Simulation summary

With optB88-vdW//rev-vdW-DF2, we obtain for the step in which adsorbed Ru(CH2CHCH2)2 and adsorbed O react to give adsorbed Ru(CH2CHCH2)(CH2CHCH) and adsorbed OH on Ru(0001) (remark: this method puts whole depositions too far uphill) an energy of reaction with all species adsorbed separately of 0.15 eV.

With rev-vdW-DF2//r2SCAN+rVV10, we obtain for the reaction N-H* + Ru(EtCp)2 → N-Ru(EtCp)* + EtCpH (Ru(EtCp)2 = bis(ethylcyclopentadienyl)ruthenium) at a full inhibitor layer of dichlorodimethylsilane (bound by SiMe2Cl2 + H* → SiC2H6Cl* + HCl; 2.6 per nm²) on amorphous Si3N4 with 4.3 NH2 and 4.3 NH per nm² (1.16 nm² cell) (remark: not checked against measurements; its edge-sharing tetrahedra may be unusually reactive; one patch of a glass that a learned potential made; the slab has a lower form) an E(adsorbed products) − E(separated reactants) of 3.12 eV.

With r2SCAN+rVV10//rev-vdW-DF2, we obtain for the step in which adsorbed CHCHCHCHCHCC and adsorbed O react to give adsorbed CCHCHCHCHCC and adsorbed OH on Mo(110) (remark: not checked against measurements) an energy of reaction with all species adsorbed separately of 0.75 eV.

With ωB97M-V//r2SCAN+rVV10, we obtain for the reaction butanal → C4H8O* (in which the surface's O-Si bond parts) on amorphous SiO2 surface with an OH density of 4.1 nm⁻² (1.45 nm² periodic slab model) (remark: not checked against measurements; one patch of a glass that a learned potential made; the slab has a lower form) an E(adsorbed products) − E(separated reactants) of -1.54 eV.

With optB88-vdW//r2SCAN+rVV10, we obtain for the reaction SiMe3(NHSiMe3) → hmds* + H* (by N-H scission, with the H going to the surface's N; SiMe3(NHSiMe3) = hexamethyldisilazane) on bare TiN(100) (1.16 nm² cell) (remark: not checked against measurements) an E(adsorbed products) − E(separated reactants) of -0.30 eV.

With r2SCAN+rVV10//rev-vdW-DF2, we obtain for the step in which adsorbed Rh(CH3)(PF3)2 and adsorbed H react to give adsorbed Rh(PF3)2 and adsorbed CH4 on Rh(211) (remark: this method puts whole depositions too far uphill; the slab's lower magnetic state isn't used) an energy of reaction with all species adsorbed separately of -0.28 eV.

With r2SCAN+rVV10//rev-vdW-DF2, we obtain for the reaction Ru(chd)(CO)* → Ru(CO)* + chd* on Ru/Si-terminated CsCl-type RuSi(110) (chd: 1,3-cyclohexadiene) (remark: this method puts whole depositions too far uphill) an energy of reaction with all species adsorbed separately of 0.99 eV.

With r2SCAN+rVV10, we obtain for the reaction MeSO3H → O3SMe* + H* (by O-H scission; MeSO3H = methanesulfonic acid) on bare Cu(111) (0.88 nm² cell) (remark: not checked against measurements) an adsorbed-product state energy with respect to the isolated reactants (with annealing of the surface) of -1.72 eV.